First-principles data

| crystal | symmetry | method | remark | magnetic moment per atom [μ_B/atom] |
|---|---|---|---|---|
| BaSr2WO6 | I-4, #82 | DFT-r2SCAN | - | 0.00 |
| NiBe4Al | F-43m, #216 | DFT-r2SCAN | - | 0.00 |
| Ni2Be2Cd | I4/mmm, #139 | DFT-r2SCAN | - | 0.00 |
| FeCrO4 | I-4m2, #119 | r2SCAN+U | the magnetic order is undecided | 0.67 |
| TiWC2 | R-3m, #166 | r2SCAN+rVV10 | - | 0.00 |
| CuPdO2 | I4_1/amd, #141 | DFT-r2SCAN | - | 0.00 |
| NaGeAsO5 | P1, #1 | DFT-r2SCAN | - | 0.00 |
| NpB4 | P4/mbm, #127 | DFT-r2SCAN | - | 0.00 |
| Rb2HfF6 | P-3m1, #164 | DFT-r2SCAN | - | 0.00 |
| Ba2MgMoO6 | P-3m1, #164 | DFT-r2SCAN | - | 0.00 |
| Ca2Mn2CuAs3 | P63/mmc | DFT-r2SCAN | - | 0.00 |
| NaAlO2 | Fd-3m, #227 | DFT-r2SCAN | - | 0.00 |
| Ce2Fe15Ga2 | R-3m, #166 | DFT-r2SCAN | - | 1.88 |
| NaCrW2O8 | P2/c, #13 | r2SCAN+U | - | 0.00 |
| NaLi3Rh2Bi2 | P-4m2, #115 | DFT-r2SCAN | - | 0.00 |
| Sc2OsPb | P4/mmm, #123 | DFT-r2SCAN | - | 0.00 |
| GdPa4N5 | P4/nmm, #129 | DFT-r2SCAN | the magnetic order is undecided | 0.69 |
| Cs2TlWBr6 | Fm-3m, #225 | r2SCAN+rVV10 | - | 0.00 |
| Rh4PtGa12 | Amm2, #38 | DFT-r2SCAN | - | 0.00 |
| CsAu4Sn2 | Cmme, #67 | DFT-r2SCAN | - | 0.00 |
| K6MgSi8 | Pnnm, #58 | DFT-r2SCAN | - | 0.00 |
| Na2CdSbS4 | P-4 | DFT-r2SCAN | - | 0.00 |
| Y2Mo2O5 | P42/m | r2SCAN+U | - | 0.00 |
| MoTc2Al2Ge4 | I4mm | DFT-r2SCAN | - | 0.00 |
| Ru2P | Fm-3m, #225 | DFT-r2SCAN | - | 0.00 |
| VTcBr4Cl2 | C2, #5 | r2SCAN+U | - | 0.00 |
| Fe3NiAs2 | Pm, #6 | DFT-r2SCAN | - | 0.00 |
| Li2AgAuO4 | P4_2/mnm, #136 | DFT-r2SCAN | - | 0.00 |
| LaPdGe2 | Cmcm, #63 | DFT-r2SCAN | - | 0.00 |
| Cs2YI2Cl4 | I4/mmm, #139 | r2SCAN+rVV10 | - | 0.00 |
| K2Mn2FeS4 | Ccce | DFT-PBE | - | 0.00 |
| LaRhSb | Pnma, #62 | r2SCAN+rVV10 | - | 0.00 |